1. CsCl-type CsF in Pm-3m: r2SCAN+rVV10 net spin moment 0.00 μB/atom
2. Be4S5 in C2/c: DFT-r2SCAN net spin moment 0.00 μB/atom
3. Cu2GdO4Y in P-3m1: DFT-r2SCAN net spin moment 0.00 μB/atom
4. InO6SbSr2 in P2_1/c: DFT-HSE06 net spin moment 0.00 μB/atom
5. SnGeSi4 in P-3m1: DFT-r2SCAN net spin moment 0.00 μB/atom
6. As2AuCuTe2 in Cc: r2SCAN+rVV10 net spin moment 0.00 μB/atom
7. Se2Sn in I-42d: r2SCANh net spin moment 0.00 μB/atom
8. NaCaBr5 in Pnma: HSEsol net spin moment 0.00 μB/atom
9. KLa3Se4 in R-3m: r2SCAN+rVV10 net spin moment 0.00 μB/atom
10. InKP2Sn in R3m: DFT-r2SCAN net spin moment 0.00 μB/atom
11. beta-CNb2 in P-31m: DFT-r2SCAN net spin moment 0.00 μB/atom
12. Al16Ca3O28Sr in P2: DFT-r2SCAN net spin moment 0.00 μB/atom
13. O6SrTa2 in P-31m: DFT-r2SCAN net spin moment 0.00 μB/atom
14. N4SiSnZn2 in Pc: DFT-r2SCAN net spin moment 0.00 μB/atom
15. HLa2P5Si2 in P2_1: DFT-r2SCAN net spin moment 0.00 μB/atom
16. AsCaLiMgTe in P3m1: DFT-r2SCAN net spin moment 0.00 μB/atom